1. Mo (space group Im-3m), Ti-B pair (Ti on Mo's site and interstitial B), 108-site supercell, 1.98 Å apart, sharing 4 host neighbours, B beside 5 Mo: RPBE on rescaled r2SCAN geometries (remark: not checked against measurements; the interaction reaches far, so further shells and periodic images may matter) binding energy of the complex (positive if association is favoured) 0.025 eV